formula  space group  method  result
AuSr2P  #11  r2SCAN+rVV10  rms displacement at 298 K (P, a) 0.110 Å; rms displacement at 298 K (P, b) 0.104 Å; rms displacement at 298 K (P, c) 0.104 Å
Fe2LiKCs4F12  #166  r2SCAN+U  rms displacement at 298 K (Cs, c) 0.158 Å; rms displacement at 298 K (Cs, perpendicular to c) 0.135 Å; rms displacement at 298 K (K, c) 0.110 Å; rms displacement at 298 K (K, perpendicular to c) 0.113 Å; rms displacement at 298 K (Li, c) 0.117 Å; rms displacement at 298 K (Li, perpendicular to c) 0.162 Å
SnFe2LaO6  #1  r2SCAN+U  rms displacement at 298 K (Sn, a) 0.060 Å; rms displacement at 298 K (Sn, b) 0.060 Å; rms displacement at 298 K (Sn, c) 0.066 Å; rms displacement at 298 K (O, a) 0.081 Å; rms displacement at 298 K (O, b) 0.082 Å; rms displacement at 298 K (O, c) 0.087 Å
V3CuO8  #2  r2SCAN meta-GGA  rms displacement at 298 K (Cu, a) 0.081 Å; rms displacement at 298 K (Cu, b) 0.103 Å; rms displacement at 298 K (Cu, c) 0.094 Å; rms displacement at 298 K (V, a) 0.074 Å; rms displacement at 298 K (V, b) 0.074 Å; rms displacement at 298 K (V, c) 0.090 Å
Bi2Ba3Te2S4  #166  r2SCAN+rVV10  rms displacement at 298 K (Ba, c) 0.110 Å; rms displacement at 298 K (Ba, perpendicular to c) 0.098 Å; rms displacement at 298 K (Bi, c) 0.136 Å; rms displacement at 298 K (Bi, perpendicular to c) 0.132 Å; rms displacement at 298 K (Te, c) 0.124 Å; rms displacement at 298 K (Te, perpendicular to c) 0.109 Å
Ta2Sb2S7  #44  r2SCAN+rVV10  rms displacement at 298 K (Ta, a) 0.078 Å; rms displacement at 298 K (Ta, b) 0.082 Å; rms displacement at 298 K (Ta, c) 0.099 Å; rms displacement at 298 K (Sb, a) 0.094 Å; rms displacement at 298 K (Sb, b) 0.141 Å; rms displacement at 298 K (Sb, c) 0.117 Å
BeCdO2  #122  r2SCAN meta-GGA  rms displacement at 298 K (Cd, c) 0.108 Å; rms displacement at 298 K (Cd, perpendicular to c) 0.081 Å; rms displacement at 298 K (Be, c) 0.081 Å; rms displacement at 298 K (Be, perpendicular to c) 0.074 Å; rms displacement at 298 K (O, c) 0.087 Å; rms displacement at 298 K (O, perpendicular to c) 0.074 Å
ZrAg2TeO6  #148  r2SCAN meta-GGA  rms displacement at 298 K (Ag, c) 0.120 Å; rms displacement at 298 K (Ag, perpendicular to c) 0.091 Å; rms displacement at 298 K (Zr, c) 0.060 Å; rms displacement at 298 K (Zr, perpendicular to c) 0.059 Å; rms displacement at 298 K (Te, c) 0.052 Å; rms displacement at 298 K (Te, perpendicular to c) 0.051 Å
Sr3Fe2Se6O18  #167  r2SCAN+U  rms displacement at 298 K (O, c) 0.126 Å; rms displacement at 298 K (O, perpendicular to c) 0.101 Å
CuAu-ordered GaAlAs2  P-4m2  r2SCAN meta-GGA  rms displacement at 298 K (Ga, c) 0.092 Å; rms displacement at 298 K (Ga, perpendicular to c) 0.091 Å; rms displacement at 298 K (Al, c) 0.089 Å; rms displacement at 298 K (Al, perpendicular to c) 0.091 Å; rms displacement at 298 K (As, c) 0.084 Å; rms displacement at 298 K (As, perpendicular to c) 0.085 Å
BeCdTe2  #33  r2SCAN+rVV10  rms displacement at 298 K (Cd, a) 0.131 Å; rms displacement at 298 K (Cd, b) 0.126 Å; rms displacement at 298 K (Cd, c) 0.125 Å; rms displacement at 298 K (Be, a) 0.114 Å; rms displacement at 298 K (Be, b) 0.115 Å; rms displacement at 298 K (Be, c) 0.113 Å
SnCrPdO6  #102  r2SCAN meta-GGA  rms displacement at 298 K (O, c) 0.062 Å; rms displacement at 298 K (O, perpendicular to c) 0.079 Å
RuBiS  #14  r2SCAN meta-GGA  rms displacement at 298 K (S, a) 0.065 Å; rms displacement at 298 K (S, b) 0.065 Å; rms displacement at 298 K (S, c) 0.065 Å
ZrMo2O8  C2/c  r2SCAN meta-GGA  rms displacement at 298 K (Zr, a) 0.063 Å; rms displacement at 298 K (Zr, b) 0.069 Å; rms displacement at 298 K (Zr, c) 0.064 Å; rms displacement at 298 K (Mo, a) 0.082 Å; rms displacement at 298 K (Mo, b) 0.087 Å; rms displacement at 298 K (Mo, c) 0.070 Å
α-Gd2NCl3  -  r2SCAN meta-GGA  rms displacement at 298 K (Cl, a) 0.145 Å; rms displacement at 298 K (Cl, b) 0.126 Å; rms displacement at 298 K (Cl, c) 0.120 Å
AlGaZnO4  #74  r2SCAN meta-GGA  rms displacement at 298 K (Al, a) 0.057 Å; rms displacement at 298 K (Al, b) 0.063 Å; rms displacement at 298 K (Al, c) 0.059 Å; rms displacement at 298 K (O, a) 0.064 Å; rms displacement at 298 K (O, b) 0.064 Å; rms displacement at 298 K (O, c) 0.064 Å
SnInCo3S2  #166  r2SCAN meta-GGA  rms displacement at 298 K (S, c) 0.066 Å; rms displacement at 298 K (S, perpendicular to c) 0.075 Å
Lu2GeO5  #14  r2SCAN meta-GGA  rms displacement at 298 K (O, a) 0.085 Å; rms displacement at 298 K (O, b) 0.075 Å; rms displacement at 298 K (O, c) 0.087 Å
PtGeSe  #29  r2SCAN meta-GGA  rms displacement at 298 K (Se, a) 0.063 Å; rms displacement at 298 K (Se, b) 0.064 Å; rms displacement at 298 K (Se, c) 0.064 Å
Pt2PdSrO6  #65  r2SCAN meta-GGA  rms displacement at 298 K (Sr, a) 0.092 Å; rms displacement at 298 K (Sr, b) 0.072 Å; rms displacement at 298 K (Sr, c) 0.073 Å; rms displacement at 298 K (Pd, a) 0.057 Å; rms displacement at 298 K (Pd, b) 0.056 Å; rms displacement at 298 K (Pd, c) 0.066 Å
RuInCa2O6  #14  r2SCAN meta-GGA  rms displacement at 298 K (Ru, a) 0.055 Å; rms displacement at 298 K (Ru, b) 0.053 Å; rms displacement at 298 K (Ru, c) 0.055 Å; rms displacement at 298 K (O, a) 0.083 Å; rms displacement at 298 K (O, b) 0.082 Å; rms displacement at 298 K (O, c) 0.085 Å
MnAsSe4  #12  r2SCAN+rVV10  rms displacement at 298 K (Mn, a) 0.136 Å; rms displacement at 298 K (Mn, b) 0.084 Å; rms displacement at 298 K (Mn, c) 0.080 Å; rms displacement at 298 K (As, a) 0.152 Å; rms displacement at 298 K (As, b) 0.089 Å; rms displacement at 298 K (As, c) 0.088 Å
WBrCl3  #2  r2SCAN+U+rVV10  rms displacement at 298 K (Cl, a) 0.158 Å; rms displacement at 298 K (Cl, b) 0.153 Å; rms displacement at 298 K (Cl, c) 0.159 Å
CrCl3  C2/m  r2SCAN+U+rVV10  rms displacement at 298 K (Cr, a) 0.094 Å; rms displacement at 298 K (Cr, b) 0.094 Å; rms displacement at 298 K (Cr, c) 0.115 Å; rms displacement at 298 K (Cl, a) 0.116 Å; rms displacement at 298 K (Cl, b) 0.116 Å; rms displacement at 298 K (Cl, c) 0.128 Å